Simulation summary

| Formula | System | Method | Remark | Result |
|---|---|---|---|---|
| reactant complex of the gas-phase protolysis Ti(N(CH3)2)4 + CH3CH(CH3)OH → Ti(CH3CH(CH3)O)(N(CH3)2)3 + HN(CH3)2 | singlet | ωB97X-D3(BJ) | - | distance between the H and N atoms that become bonded in the reaction 2.01 angstrom; hydrogen-nitrogen bond order from Mayer analysis for the bond that the reaction forms 0.04 |
| gas-phase reaction Ru(acac)2(CO) + cyclo[NHSiH2NHSiH2] → RuH(cyclo[NSiH2NHSiH2])(acac)2(CO) | second reactant: a molecular model of a silazane ring of two Si; surface modeled: silicon nitride; acac: acetylacetonate | ωB97X-D3(BJ) | a structure keeps a stray imaginary mode | length of the reacting H–N bond in the second reactant 1.00 angstrom; Mayer bond order (MBO) of the reactive H–N bond in the second reactant 0.96 |
| the transition state of the gas-phase reaction MoCp2 + cyclo[NHSiH2NHSiH2] → MoH(cyclo[NSiH2NHSiH2])Cp2 | singlet path; second reactant: a molecular model of a silazane ring of two Si; surface modeled: silicon nitride | ωB97X-D3(BJ) | - | r(H–N) for the bond being broken 1.30 angstrom; breaking-bond H-N MBO 0.36; forming Mo–H bond length 1.73 angstrom; forming-bond Mo-H Mayer BO 0.52; forming Mo–N bond length 2.20 angstrom; forming-bond Mo-N Mayer BO 0.39 |
| transition state of the gas-phase protolysis Mo(N(CH3)2)4 + CH3CH(CH3)OH → Mo(CH3CH(CH3)O)(N(CH3)2)3 + HN(CH3)2 | singlet path | ωB97X-D3(BJ) | - | forming H–N bond length 1.22 angstrom; forming-bond H-N Mayer BO 0.51 |
| product complex of the gas-phase protolysis Rh(Me-amd)(CO)2 + CH3SH → Rh(CH3S)(CO)2 + HMe-amd | singlet; HMe-amd: N,N'-dimethylacetamidine, Me-amd: N,N'-dimethylacetamidinate | ωB97X-D3(BJ) | - | distance between the H and N atoms that become bonded in the reaction 1.01 angstrom; hydrogen-nitrogen bond order from Mayer analysis for the bond that the reaction forms 0.93 |